{"compound": "orthorhombic TiWO5(100)", "space_group": "Pmn21, No. 31", "system": "d_slab = 5.7 Å", "method": "PBE", "electron affinity χ [eV]": 5.17}
{"compound": "rhombohedral Ga2AlB2P5(11-20)", "space_group": "R3m, No. 160", "system": "d_slab = 7.2 Å", "method": "r2SCAN", "electron affinity χ [eV]": 4.36}
{"compound": "γ-In2S3", "system": "2D form, 1-layer", "method": "PBE+D3(BJ)", "electron affinity χ [eV]": 5.78}
{"compound": "thortveitite-type Mg2As2O7(110)", "system": "d_slab = 10.2 Å", "method": "r²SCAN+rVV10", "electron affinity χ [eV]": 3.91}